Simulation summary

* monoclinic ZrO$_{2}$ in #14, F$_\text{O}$ center, charge 0, spin 1/2, on the O site with 3 Zr at a mean 2.09 Å, about C1 symmetry, nucleus: Zr with 7 O at 2.07 to 2.29 Å, 3.32 Å from the atom with the most spin: HSE (remark: hardly checked against measurements for such a metal; the orbital term is left out, and may be large; the isotropic part lacks core polarization) b(⁹¹Zr) (axial hf coupling, A∥ = a + 2b) -1.93 MHz